Calculated properties

HSE predicts that cubic Bi12O20Sn (space group I23) has a cell volume per atom of 16 A^3/atom.
r2SCAN+rVV10 gives triclinic AgCu3Ga4Se8 (space group P1) a bulk modulus B0 of 70 GPa.
r²SCAN predicts that the (01-12) surface of Sc2Ni3Ir (space group R-3m) (no spin) has a work function Φ of 3.9 eV.
HSEsol gives tetragonal Au12Bi16La11Sn (space group P-4) a theoretical bandgap of 0.0 eV.
r2SCAN+rVV10 gives orthorhombic BiScSe3 (space group Pnma) a formation energy of -1.2 eV/atom.
RPBE predicts that a (111) slab of cubic In8N7Sr19 (space group Fm-3m) (remark: on the Sr2In side of (111), next to In and Sr) has a RPBE energy barrier for N2 dissociation from the molecularly adsorbed state of 1.97 eV, a dissociative adsorption barrier of gas-phase N2 (RPBE) of 1.57 eV and an ETS for N2 dissociation in RPBE of 1.575 eV.
HSE predicts that orthorhombic Ca2Ga2O5 (space group Ima2) has a theoretical bandgap of 4.0 eV.
HSE predicts that monoclinic AgGaTe3Zn (space group Cm) has a theoretical bandgap of 0.9 eV.
r²SCAN predicts that orthorhombic NbO6SbTi (space group Pna2_1) has a mass density of 5.12 g cm⁻³, an E_compound − E_competing phases of 58 meV/atom and an E_coh per atom of 6.00 eV/atom.
r2SCAN+rVV10 predicts that a (10-12) slab of hexagonal As2NiZr2 (space group P6_3/mmc) (no spin) has a work function Φ of 3.8 eV.
r²SCAN gives monoclinic Ca3O4Sr (space group C2/m) a formation energy of -3.1 eV/atom.
r²SCAN gives trigonal GaGeLa (space group P3m1) a mass density of 6.56 g cm⁻³, an E_compound − E_competing phases of -28 meV/atom, an E_coh per atom of 4.41 eV/atom and a DOS at EF of 0.17 per eV per atom.
r²SCAN gives CuSbSe (space group Pnma) a modulus of rigidity (G) of 25 GPa and a modulus of elasticity in tension of 65 GPa.
band alignment in G0W0 (on r2SCAN's bands) predicts that a (010) slab of orthorhombic silicon monotelluride (space group Cmc2_1) has an IP (G0W0) of 5.32 eV, an E_vac − E_CBM (G_0W_0) of 4.19 eV, a G0W0 valence band offset (hole barrier) from CdTe at the most stable surface of -0.98 eV, a limiting energy barrier from CdTe calculated with one-shot GW of -0.98 eV and an E_CBM − E_CBM(CdTe) for the most stable facet in G₀W₀ of 0.30 eV.
r²SCAN gives orthorhombic Ga2InN3 (space group Cmc2_1) an E_form of the lowest-energy stoichiometric antisite pair of 0.51 eV.
GGA-PBEsol predicts that tetragonal Bi2SrZn (space group I4/mmm) has a mass density of 8.35 g cm⁻³, an E_compound − E_competing phases of 38 meV/atom and a DOS at EF of 0.26 per eV per atom.